Simulation summary

With DFT-r2SCAN, we obtain for Cu2Cr3TaS8 (Pm) a largest sphere-integrated spin magnetic moment of 2.66 Bohr magnetons.
With DFT-r2SCAN, we obtain for FeLa$_2$Pt$_3$Si$_4$ (P$\bar{4}$m2, tetragonal) a largest sphere-integrated spin magnetic moment of 2.67 Bohr magnetons.
With r²SCAN+U, we obtain for MgNiO$_7$P$_2$ (C2, monoclinic) a largest sphere-integrated spin magnetic moment of 1.74 Bohr magnetons.
Calculations on Ba$_2$MgSe$_5$U (Cmc2$_1$, orthorhombic) with r²SCAN+rVV10 yield a largest sphere-integrated spin magnetic moment of 1.99 Bohr magnetons and an energy by which the best altermagnetic configuration is favored over the best non-altermagnetic one of -8.6 meV per magnetic atom.
Calculations on PdRhO3 (Cmmm) with DFT-r2SCAN yield a largest sphere-integrated spin magnetic moment of 0.26 Bohr magnetons, an average spin splitting in the highest 1 eV of occupied states of 0.043 eV, an average spin splitting in the lowest 1 eV of unoccupied states of 0.024 eV and a maximum current spin polarization of 40 %.
Calculations on CSn$_2$V$_6$ (P$\bar{6}$2m, hexagonal) with DFT-r2SCAN yield a largest sphere-integrated spin magnetic moment of 1.10 Bohr magnetons.
Calculations on CuFeLaSi$_2$ (I$\bar{4}$m2, tetragonal) with DFT-r2SCAN yield a largest sphere-integrated spin magnetic moment of 2.45 Bohr magnetons.
Calculations on CFe$_2$Ge$_2$Sr$_2$ (C2/m, monoclinic) with DFT-r2SCAN yield a largest sphere-integrated spin magnetic moment of 1.94 Bohr magnetons.
With DFT-r2SCAN, we obtain for Al$_4$Fe$_5$Mn (Pmm2, orthorhombic) a largest sphere-integrated spin magnetic moment of 3.49 Bohr magnetons.
With r²SCAN+U, we obtain for AgF$_8$Ni$_2$Zn (C2/m, monoclinic) a largest sphere-integrated spin magnetic moment of 1.72 Bohr magnetons.
With r²SCAN+U, we obtain for CoGeLi$_2$O$_4$ (Pc, monoclinic) a largest sphere-integrated spin magnetic moment of 2.50 Bohr magnetons and an energy by which the best altermagnetic configuration is favored over the best non-altermagnetic one of -2.8 meV per magnetic atom.
Calculations on AgMnS$_2$ (P6$_3$/mmc, hexagonal) with DFT-r2SCAN yield a largest sphere-integrated spin magnetic moment of 3.77 Bohr magnetons, an average spin splitting in the highest 1 eV of occupied states of 0.009 eV, an average spin splitting in the lowest 1 eV of unoccupied states of 0.005 eV, a maximum current spin polarization of 0.0 % and an energy by which the best altermagnetic configuration is favored over the best non-altermagnetic one of -3.3 meV per magnetic atom.
With DFT-r2SCAN, we obtain for FeNaS$_3$Ti (P2$_1$/m, monoclinic) a largest sphere-integrated spin magnetic moment of 2.80 Bohr magnetons.
With DFT-r2SCAN, we obtain for Cu$_6$Ni$_2$Rh (P$\bar{6}$m2, hexagonal) a largest sphere-integrated spin magnetic moment of 0.39 Bohr magnetons.
Calculations on Br$_4$Gd$_3$LaO$_4$ (Amm2, orthorhombic) with r²SCAN+rVV10 yield a largest sphere-integrated spin magnetic moment of 6.85 Bohr magnetons.
With r²SCAN+U, we obtain for Cr$_2$MoO$_9$Sr$_3$ (P$\bar{3}$m1, trigonal) a largest sphere-integrated spin magnetic moment of 2.27 Bohr magnetons.